DFT results

Compound, Symmetry, System, Functional, Remark, WF [eV]
orthorhombic Al3 Pd1, "Pnma, #62", "(100) face, 16.8 Å film", r2SCAN, -, 4.14
β-PtO2, "Pnnm, #58", "(100) face, 13.4 Å film", r2SCAN, -, 6.88
tetragonal Au1 Cu1 Sn1, "I4/mmm, #139", "(100) face, 8.2 Å film", r2SCAN+SOC, "doubtful: the k-mesh, or the interpolation on it, may be too coarse", 4.46
orthorhombic La1 O3 Yb1, "Pnma, #62", "(100) face, 9.0 Å film", PBEsol, -, 4.75
hexagonal La3 Ni1 Pt2 Sn3, "P-62m, #189", "(10-10) face, 13.1 Å film", HSE06, -, 2.78
tetragonal As1 O4 Pd1, "I41md, #109", "(110) face, 4.6 Å film", HSEsol, -, 7.77
Sn1 Te2 Zn1, -, "neutral V_Sn center in a sheet, 36-atom cell", HISS, doubtful, 6.35
La6GaSb2, -, "(10-10) film, about 15 Å thick (on the ordered crystal's own axes), with Y for the outermost La", HISS, -, 3.03
tetragonal Al1 Ti2 W1, "P4/mmm, #123", "(110) face, 11.4 Å film", rMS-RPBEl, -, 4.41
Cu1 O4 Sn3, -, "As_O center (next to 1 Cu) in a sheet, 12.5% As", PBEsol, -, 4.88
rhombohedral Ru4 Sc1 Zr3, "R-3m, #166", "(10-10) face, 5.3 Å film", HSE06, -, 3.50
tetragonal Cr4 Mo3, "I4/mmm, #139", "(110) face, 10.5 Å film", r2SCAN, -, 4.61